Calculated properties

- MgH(BH4) (space group I-4): r²SCAN formation energy per atom -0.21 eV atom⁻¹
- TiMoAs2 (space group P2_1/m): r²SCAN ρ 7.27 g/cm^3, signed distance to the hull of all other phases (positive above) 39 meV per atom, E_coh per atom 4.66 eV atom⁻¹, DOS(EF) 0.31 per eV per atom
- NaAlF4 (space group P4/mbm): r²SCAN magnetization M 0.00 Bohr magnetons per atom
- Na2CdSbS4 (space group P-4): r²SCAN formation energy per atom -0.74 eV atom⁻¹